Task: estimate the HSE06 result for antimony incorporated on the carbon sublattice in 4H-SiC (4H, hexagonal C site, charge state +1) (remark: from a small supercell, whose images affect the defect strongly).
Answer: antimony–silicon distance for the 3 closest silicon neighbors 2.28 Å, Sb–Si bond-stretching stiffness for each of the 3 Si atoms closest to Sb 19.7 eV/Å², distance between Sb and its 4th closest Si neighbour 2.30 Å and k_stretch(Sb–Si) for the 4th nearest Si 17.9 eV/Å²